DFT results

According to DFT-PBEsol, Zn6S5O in Pm has a bulk modulus of 84 GPa. According to DFT-PBEsol, ordered Ba0.75Sr0.25O2 in Immm (remark: doubtful: the cell and its end members may not have kept one structure) has an energy of mixing from BaO2 and SrO2 in the I4/mmm structure of 12.01 meV/atom. At the SCAN+rVV10 level, ZnHgTi2O6 in R3 (-1.2% uniaxial strain along [0001]) shows a calculated smallest direct gap of 2.920 eV. At the DFT-HSE06 level, Li2O in Fm-3m (+3% uniaxial strain parallel to [001]) shows a calculated smallest direct gap of 6.954 eV, an energy relative to the unstrained cell of 4.724 meV/atom and a uniaxial stress, positive in tension of 6.322 GPa. According to DFT-r2SCAN, V2In in I4/mmm (under uniaxial strain of +3% in the [001] direction, other dimensions fixed) has a density of states within about 0.2 eV of the Fermi level of 0.640 states/eV per atom, a mean Fermi velocity of 3.848 10⁵ m/s, a Drude plasma energy (mean over directions) of 4.162 eV, a Drude plasma energy (in the basal plane) of 4.890 eV, a Drude plasma energy (along c) of 2.033 eV and a resistivity times mean free path, ρλ (mean over directions) of 12.50 10⁻¹⁶ Ω m². At the DFT-PBEsol level, LaNiZn4 in P-6m2 shows a formation energy of -0.3 eV per atom. At the N12 level, AuBiS2 in R-3m (under biaxial strain of +0.75% in the (0001) plane) shows a volume of 29 Å³ per atom. At the PET-MAD-S 1.6 (machine-learned potential) level, LuTeF in R-3m shows a lowest optical phonon at the zone centre (negative if imaginary) of 30.10 cm⁻¹. At the DFT-HSE06 level, RbAgInF6 in C2 shows a formation energy of -2.1 eV per atom. When unstrained TiO2 (rutile, P42/mnm) is measured, the highest zone-centre phonon is 826 cm⁻¹ (single crystal, B2g mode). At the DFT-r2SCAN level, TiO2-II in Pbcn (under biaxial strain of -0.5% in the (001) plane) (remark: without LO-TO splitting) shows a highest zone-center phonon of 828 cm⁻¹. According to r²SCAN+rVV10, α-Zn2V2O7 (-0.5% uniaxial strain parallel to [001]) has an energy relative to the unstrained cell of 0.115 meV/atom and a uniaxial stress, positive in tension of -0.523 GPa. According to DFT-PBEsol, InTiAl2Sb4 in I-4 has a lowest optical phonon at the zone centre (negative if imaginary) of 41.04 cm⁻¹. At the rVV10 level, MgAcGeBr in R-3m (under 1 GPa) shows a volume of 30 Å³ per atom. At the DFT-PBEsol level, half-Heusler ZrPdGe in F-43m shows a lowest optical phonon at the zone centre (negative if imaginary) of 188.8 cm⁻¹ and a birefringence (extraordinary less ordinary index) of 0.000. At the DFT-HSE06 level, LiBa2AgAs2 in P-6m2 (same cell size and shape as LiBa2AgP2) shows a calculated smallest direct gap of 1.168 eV. According to DFT-r2SCAN, In2GaAsSb2 in P3m1 (+1.5% biaxial strain in (0001), no Poisson relaxation) has a mean distance to the nearest neighbour of 2.698 Å, a shortest distance from In to its first shell of neighbours of 2.652 Å and a longest distance from In to its first shell of neighbours of 2.863 Å. At the LAK level, ordered Al1.5Ga0.5S2Se in Cm (remark: doubtful: it includes the strain energy of another functional's geometry) shows a formation energy of -1.1 eV per atom. According to B3LYP, BeHgMg2S4 in R3m has a bulk modulus of 59 GPa. At the DFT-HSE06 level, Ra2SrHf2O7 in I4/mmm shows a calculated band gap of 5.2 eV. At the PBE0 level, As2S2Te in R3m shows a calculated smallest direct gap of 1.819 eV. At the DFT-HSE06 level, A15 Cr3Ge (under biaxial strain of -1% in the (001) plane) shows a lowest optical phonon at the zone centre (negative if imaginary) of 159.7 cm⁻¹. At the DFT-r2SCAN level, K2CaH3F in Immm (remark: without LO-TO splitting) shows a highest zone-center phonon of 1283 cm⁻¹. According to SevenNet-0 (machine-learned potential), AgAlF6 in R-3 has a formation energy of -2.2 eV per atom. According to DFT-r2SCAN, hexagonal YSi2 (under uniaxial strain of +3.6% in the [1-100] direction, other dimensions fixed) (remark: doubtful) has an energy relative to the unstrained cell of 6.408 meV/atom.